Calculated properties

Calculations on a Pca2_1 ZrO2 (001) slab in vacuum (6 cation layers) ([001] polar axis, 1×2 in-plane cell, 1 F⁻ per 53 Å² cell added to the positive side, each paired with one F replacing O on the negative side) with r2SCAN+rVV10 (remark: not checked against measurements) yield a total energy of the corresponding bulk phase relative to the bulk m-phase (P21/c) of 34.8 meV per cation and a vacuum level (VL) offset of the +P face with respect to the −P face of 0.45 eV. With r2SCAN on r2SCAN+rVV10 geometries, we obtain for a Pca2_1 Hf0.5Zr0.5O2 (001) slab in vacuum (12 cation layers) (bulk Ps along c, interleaved Hf and Zr atomic layers, nothing adsorbed, faces named from the direction of Ps as cut) (remark: not checked against measurements) a total energy of the corresponding bulk phase relative to the bulk m-phase (P21/c) of 55.3 meV per cation. Calculations on a Pca2_1 HfO2 (111) slab in vacuum (5 cation layers) (polar axis along c, 3 H2O adsorbed on each surface per 45 Å² cell) with r2SCAN+rVV10 (remark: not checked against measurements) yield a total energy of the corresponding bulk phase relative to the bulk m-phase (P21/c) of 44.8 meV per cation.